Simulation summary

| Compound | Case | Method | Remark | Isotropic part of the ¹¹⁵In hyperfine tensor [MHz] | Smallest-magnitude principal value of the ¹¹⁵In hyperfine tensor [MHz] | ¹¹⁵In hyperfine coupling tensor principal component (intermediate in magnitude) [MHz] | ¹¹⁵In hyperfine interaction along the principal axis of strongest coupling [MHz] |
|---|---|---|---|---|---|---|---|
| amorphous In-Zn mixed oxide with a molar In-to-Zn ratio of 1:3 | In atom (neighbours O at 2.02, 2.08, 2.10 and 2.12 Å; nearest metal Zn at 2.88 Å; 2.63 Å from the defect) at an O vacancy (charge +1; the missing O was bonded to 1 In and 3 Zn; nearest metals Zn at 1.9 Å, Zn at 1.9 Å, Zn at 2.5 Å, In at 2.6 Å and In at 3.3 Å) | HSE06 on r2SCAN geometries | not checked against measurements; a learned potential made the glass; it may ionize in a larger cell; this method's Ga and In couplings were 30 to 70% too small in two measured radicals; the isotropic part lacks core polarization; this form is never the stable one in HSE06 | 104 | 102 | 103 | 107 |
| amorphous In-Ga-Zn-O (In:Ga:Zn = 1:4:1) | In atom (neighbours O at 2.04, 2.11, 2.15, 2.18 and 2.22 Å; nearest metal Ga at 2.94 Å; 4.61 Å from the defect) at an O vacancy (charge +1; the missing O was bonded to 1 In and 2 Ga; nearest metals Ga at 1.7 Å, In at 2.2 Å, Ga at 2.7 Å, In at 3.4 Å and Ga at 3.4 Å) | HSE06 on r2SCAN geometries | not checked against measurements; a learned potential made the glass; this method's Ga and In couplings were 30 to 70% too small in two measured radicals; the isotropic part lacks core polarization; this form is never the stable one in HSE06 | 219 | 212 | 213 | 233 |